crystal  symmetry  method  remark  heat of formation [eV atom⁻¹]  experiment
bismuth antimonide (BiSb)  #225  AM05  -  0.03  -
ZrNb2N3  P-3m1  SCAN  doubtful: it includes the strain energy of another functional's geometry  -1.42  -
ordered Mg0.25Hg0.5Zn0.25O  #47  PBEsol  doubtful: it includes the strain energy of another functional's geometry  -0.92  -
RuNi2AgAl4  #123  PET-OMat-S (machine-learned potential)  -  -0.47  -
Cd3Mg3SSe5  #156  PBEsol  doubtful: it includes the strain energy of another functional's geometry  -0.89  -
WReS2Te2  #187  PBE+D3(BJ)  -  -0.20  -
germanium dioxide (GeO2)  #46  PBEsol  -  -1.63  GeO2 (phase not stated): formation enthalpy -129.2 kcal/mol (298 K, apparently amorphous form, calorimetry)
CGeSi14  #111  AM05  -  0.08  -